Computed values

## densified form of amorphous SiO₂, one N2 molecule, at one cell's bottleneck, in a ring of 7 Si and 7 O atoms, centred 1.85 Å from the nearest atom of the undisturbed glass, closest contact N to O 2.38 Å
rev-vdW-DF2 on r2SCAN+rVV10 geometries results
remark: not checked against measurements; the glass is a bond-switching model
overall permeation barrier along the optimal minimum-energy path (MEP) through the glass, referenced to the isolated gas species: 2.55 eV
energy barrier for diffusion along the easiest path through the glass (highest point minus lowest-energy site): 2.16 eV